Simulation summary

Boron on the gallium sublattice at the Sb-core 90° Shockley partial dislocation in GaSb in F-43m, no. 216 (Burgers vector 1/6⟨112⟩, line along ⟨110⟩, glide plane (111), core structure: glide set, with the double-period reconstruction, one defect per 17.3 Å of line) was studied in DFT (r2SCAN), where its distance from B to its nearest atom (in the bulk, charge 0) equals 2.37 Å, its Löwdin charge of B (in the bulk, charge 0) equals -0.61 e and its relaxation volume (in the bulk, charge 0) equals -25.3 Å³.
Interstitial B at the 1/2⟨110⟩ edge dislocation in Ag in Fm-3m (Burgers vector 1/2⟨110⟩, line along ⟨112⟩, glide plane (111), one defect per 9.9 Å of line) was studied in DFT (PBEsol), where its distance from B to its nearest atom (at the core) equals 2.14 Å, its Löwdin charge of B (at the core) equals -1.26 e, its distance of its best site from the core's centre equals 6.6 Å and its excess Voronoi volume of its best site in the clean core equals 4.2 %.
Within DFT (r2SCAN), B substituting for Al at the As core of the full 60° dislocation in AlAs in F-43m, no. 216 (Burgers vector 1/2⟨110⟩, line along ⟨110⟩, glide plane (111), core structure: glide set, with a 5/7 ring and a single period, one defect per 16.1 Å of line) is found to have a distance from B to its nearest atom (in the bulk, charge 0) of 2.17 Å, a Löwdin charge of B (in the bulk, charge 0) of -0.33 e and a relaxation volume (in the bulk, charge 0) of -20.9 Å³.